Within r²SCAN with semicore states, an O atom (bonded to 2 In and 1 Ga at 1.93 to 2.13 Å) in amorphous In-Ga oxide (In:Ga = 1:5) (defect-free, quenched sample 7) (remark: such values missed their lab check; a learned potential made the glass; the sign means little, as η is near 1) is found to have a quadrupole coupling C_Q of ¹⁷O of -5.18 MHz.